Computed values

trigonal InSiTe3 in P-31m, evaluated at temperature T = 600 K by r²SCAN+rVV10 => median MFP of heat-carrying phonons 19 nm, median group velocity vg of the heat carriers 1.9 km s⁻¹, κ-weighted median phonon relaxation time 8.8 ps
scheelite-type VSmO4 by r²SCAN => Sm c-axis RMS displacement at 298 K 0.063 Å, rms vibrational amplitude of samarium in a direction perpendicular to c at 298 K 0.069 Å, V c-axis RMS displacement at 298 K 0.070 Å, rms vibrational amplitude of vanadium in a direction perpendicular to c at 298 K 0.060 Å, O c-axis RMS displacement at 298 K 0.085 Å, rms vibrational amplitude of oxygen in a direction perpendicular to c at 298 K 0.085 Å